Calculated properties

Q: What does r2SCAN give for a (010)-oriented Ti3MoCo2Si3 surface [Amm2, No. 38] (16.1 Å film)?
A: The computed band gap is 0.00 eV.

Q: What does r2SCAN+D3(BJ)-ATM+SOC give for a (110)-oriented Ru3B surface [Cmcm, No. 63] (10.6 Å film) (remark: doubtful: it includes the strain energy of another functional's geometry)?
A: The surface energy γ is 3.78 J/m2.